Calculations on an O interstitial neighboring a Si dopant on an In site in bixbyite indium oxide (Ia-3, cubic) (most stable configuration of each charge state) with HSE06 (remark: not checked against measurements) yield a relaxation volume (charge -1, Fermi level at the valence band top) of 6.1 Å³, a relaxation volume (charge -1, Fermi level at the conduction band bottom) of 0.2 Å³, a slope of the formation energy with tensile biaxial strain in the (001) plane (charge -1, Fermi level at the valence band top, minimum over orientations) of -125 meV/%, a slope of the formation energy with tensile biaxial strain in the (001) plane (charge -1, Fermi level at the valence band top, maximum over orientations) of -11 meV/%, a slope of the formation energy with tensile strain under uniaxial stress along [110] (charge -1, Fermi level at the valence band top, minimum over orientations) of -145 meV/% and a slope of the formation energy with tensile strain under uniaxial stress along [110] (charge -1, Fermi level at the valence band top, maximum over orientations) of 78 meV/%.
Calculations on a H interstitial neighboring a F dopant on an O site in magnesium oxide (most stable configuration of each charge state) with DD-r²SCAN (remark: the pair may not be bound; not checked against measurements) yield a relaxation volume (charge +2, Fermi level at the valence band top) of 7.6 Å³, a relaxation volume (charge +2, Fermi level at the conduction band bottom) of 28.4 Å³, a slope of the formation energy with tensile biaxial strain in the (001) plane (charge +2, Fermi level at the valence band top, minimum over orientations) of -124 meV/%, a slope of the formation energy with tensile biaxial strain in the (001) plane (charge +2, Fermi level at the valence band top, maximum over orientations) of -119 meV/%, a slope of the formation energy with tensile strain under uniaxial stress along [110] (charge +2, Fermi level at the valence band top, minimum over orientations) of -78 meV/% and a slope of the formation energy with tensile strain under uniaxial stress along [110] (charge +2, Fermi level at the valence band top, maximum over orientations) of -36 meV/%.
Calculations on a Ga dopant on an Al site in nickel monoaluminide (Pm-3m, cubic) with r²SCAN yield a relaxation volume (216-site supercell) of 0.3 Å³, a distance from the defect atom to the nearest Ni atom of 2.48 Å and a Bader charge of the Ga defect atom of 0.18 e.
With HSE06, we obtain for a H interstitial in sphalerite (zinc sulfide) (most stable configuration of each charge state) (remark: not checked against measurements) a relaxation volume (charge -1, Fermi level at the valence band top) of 3.8 Å³, a relaxation volume (charge -1, Fermi level at the conduction band bottom) of -6.3 Å³, a slope of the formation energy with tensile biaxial strain in the (001) plane (charge -1, Fermi level at the valence band top, minimum over orientations) of -17 meV/%, a slope of the formation energy with tensile biaxial strain in the (001) plane (charge -1, Fermi level at the valence band top, maximum over orientations) of -11 meV/%, a slope of the formation energy with tensile strain under uniaxial stress along [110] (charge -1, Fermi level at the valence band top, minimum over orientations) of -17 meV/% and a slope of the formation energy with tensile strain under uniaxial stress along [110] (charge -1, Fermi level at the valence band top, maximum over orientations) of 6 meV/%.